formula  symmetry  case  theory  remark  highest zone-center phonon frequency [cm-1]
layered LiNbO2  -  -  r2SCAN+D3(BJ)-ATM  without LO-TO splitting  721
NbFeCoSi  F-43m  -  PET-OMat-S (machine-learned potential)  without LO-TO splitting  279
LiAu2Si  Fm-3m  -  DFT (r2SCAN)  without LO-TO splitting  347
Au2Ge2BiSb  Pm  -1% uniaxial strain along [001]  DFT-PBEsol  without LO-TO splitting  161